First-principles data

Q: What does PBEsol on r2SCAN+rVV10 geometries give for a free-standing (111) film of 4 cation layers cut from polar orthorhombic (Pca21) HfO2 (polar axis c, with 1 × (OH⁻ added on the positive face and H⁺ added on the negative face) per 45 Å² cell) (remark: not checked against measurements; sensitive to the arrangement of H)?
A: The vacuum level on the side the polarization points toward minus that on the opposite side is 0.41 eV.

Q: What does r2SCAN on r2SCAN+rVV10 geometries give for a free-standing Hf0.5Zr0.5O2 slab (parent phase: polar orthorhombic Pca21, orientation: (101), cation layers: 6) (polar axis c, Hf and Zr in alternate planes, with 1 × (OH⁻ added on the positive face and H⁺ added on the negative face) per 37 Å² cell) (remark: not checked against measurements; sensitive to the arrangement of H)?
A: The vacuum level on the side the polarization points toward minus that on the opposite side is 0.04 eV.

Task: estimate the r2SCAN on r2SCAN+rVV10 geometries result for a free-standing ZrO2 slab (parent phase: polar orthorhombic Pca21, orientation: (011), cation layers: 8) (polar axis c, 1×2 cell, with 1 × (OH⁻ added on the positive face and H⁺ added on the negative face) per 76 Å² cell) (remark: not checked against measurements; sensitive to the arrangement of H).
Answer: vacuum level on the side the polarization points toward minus that on the opposite side -0.10 eV